Simulation summary

At the ωB97M-V//ωB97X-D3(BJ) level, gaseous OsOF (name: fluorooxoosmium) shows an Os 6s contribution to the orbital occupied by the extra electron at the optimized anion geometry of 64 %, an Os 5d contribution to the orbital occupied by the extra electron at the optimized anion geometry of 30 %, an O 2p contribution to the orbital occupied by the extra electron at the optimized anion geometry of 6 % and a r.m.s. radius of the attached electron's orbital in the geometry-optimised anion of 1.7 Å.
At the PBE0-D3(BJ)//ωB97X-D3(BJ) level, OsF⁺ formation from gas-phase OsOF (e⁻ + OsOF → OsF⁺ + O + 2e⁻) (remark: not checked against measurements) shows a thermochemical threshold at 0 K of 14.66 eV.
At the ωB97M-V//ωB97X-D3(BJ) level, the gas-phase reaction TiF(NH2)⁻ → Ti(NH2)⁻ + F (remark: not checked against measurements) shows a 0 K dissociation energy of 6.45 eV.
At the ωB97X-D3(BJ) level, gaseous SiCpMe3 (name: (cyclopentadienyl)trimethylsilane) shows an E_ZPE of 5.329 eV.
At the r2SCAN level, a Zn atom (neighbours O at 1.94, 1.95, 1.95 and 2.22 Å; nearest metal In at 2.92 Å; 4.21 Å from the defect) at an O vacancy (charge +1; the missing O was bonded to 2 Ga and 2 Zn; nearest metals Ga at 1.6 Å, Zn at 1.9 Å, Zn at 2.4 Å, Ga at 2.4 Å and Zn at 3.5 Å) in amorphous-phase InGaZnO4 (remark: not checked against measurements; a learned potential made the glass; the isotropic part lacks core polarization; this form is never the stable one in HSE06) shows an isotropic ⁶⁷Zn hyperfine coupling constant of 11.3 MHz, a ⁶⁷Zn hyperfine coupling A_xx (smallest-magnitude principal value) of 10.6 MHz, a principal value of A(⁶⁷Zn) with the second-largest magnitude of 10.7 MHz and a principal ⁶⁷Zn HFCC (largest in magnitude) of 12.7 MHz.
According to PBEsol, wurtzite ZnO doped with 8.33% Ca on the cation sites ((0001) growth plane, -3% biaxial strain, disorder represented by a single quasi-random Zn44Ca4O48 supercell) (remark: not checked against measurements) has a k_t^2 of 3.8 %.
According to HSE06, the Bi_S defect in 2H-tungsten(IV) sulfide [P6_3/mmc, #194] (remark: not checked against measurements) has a ZPL (e⁻ capture at q = 0) of 1.39 eV, a Franck–Condon relaxation energy on electron trapping by the 0 charge state of 0.09 eV, an average phonon energy ⟨ħω⟩ for electron trapping at a defect of charge 0 of 23 meV, a lower bound on the Huang–Rhys factor S for electron capture in charge state 0 of 3.8, a classical barrier for electron capture by multiphonon emission at a center of charge 0 of 5.00 eV and a luminescence peak if a centre of charge 0 captures an electron radiatively of 1.30 eV.
According to r2SCAN ΔSCF on r2SCAN+rVV10 geometries, an O atom (in C4H10AlO; bonded to C and Al, and to Al of the surface) of reacted AlMe2(OiPr) (split into C4H10AlO (on Al and Ru) and CH3 (on Ru)) on RuAl(110) (clean surface) (surface coverage 1.00 nm⁻²) (remark: not checked against measurements; other products may be lower) has a core-level O 1s binding-energy shift (relative to O bonded to C and Al in gaseous AlMe2(OiPr), after adding the adsorbate-free surface's work function) of -0.55 eV, an initial-state part of the O 1s shift (relative to O bonded to C and Al in gaseous AlMe2(OiPr), after adding the adsorbate-free surface's work function) of 1.98 eV and a final-state (screening) part of the O 1s shift (relative to O bonded to C and Al in gaseous AlMe2(OiPr), after adding the adsorbate-free surface's work function) of -2.53 eV.
According to HSE06 on r2SCAN geometries, an O atom (bonded to 4 In; 3.85 Å from the defect) at interstitial H (charge -1; as H on metal; nearest metals In at 1.8 Å, In at 2.0 Å, Ga at 2.8 Å, In at 3.0 Å and Ga at 3.7 Å) in amorphous indium-gallium oxide (3:1 In:Ga) (remark: such values missed their lab check; a learned potential made the glass; usually not the lowest form at this charge) has a ¹⁷O NMR quadrupolar coupling parameter C_Q of 2.56 MHz.
According to PBEsol on r2SCAN geometries, glide on (111) with slip vector 1/2[1-10] in gallium monophosphide (GaP) [F-43m, #216] (slip between the closely spaced atomic planes (glide set)) (remark: not checked against measurements) has an unstable stacking energy, atoms relaxed only perpendicular to the fault plane of 3941 mJ/m².
At the HSE06 on r2SCAN+rVV10 geometries level, polar orthorhombic (Pca21) HfO2 with Al on 6.25% of the cation sites and compensating vacancies on 1.56% of the O sites (unstressed, one Hf30Al2O63 SQS, +P to −P along the lowest unconstrained path located, 32 f.u. switched) (remark: not checked against measurements; may be too low; the saddle is unconfirmed) shows a barrier height for polarization switching of 34.9 meV per formula unit.
At the r2SCAN+rVV10 level, the band of the Si-O stretch of O bonded to Hf and Si (mixed with the antisymmetric Hf-O stretch of O bonded to Hf and Si; Si-O stretch of OH bonded to Si; the lower in wavenumber of 2 such; one mode per cell) at the reacting site after the step O-H* + O-HfCl3* → (O)2HfCl2* + HCl (earlier: HfCl4 binds at O-H and loses Cl as HCl) on a-SiO2 surface at a coverage of 4.1 OH/nm² (in-plane cell area of 1.5 nm²) (remark: one small patch, and a learned potential made the glass; the product may have lower forms) shows an average interatomic distance in the bonds that stretch of 1.616 Å, a longitudinal Cartesian force constant between the bonded atoms of 24.8 eV/Å² and a participation of the named motion in the band of 39 %.